Calculated properties

SrLiAs (P-6m2) by r²SCAN -> directionally averaged hole effective mass (harmonic mean) 0.536 mₑ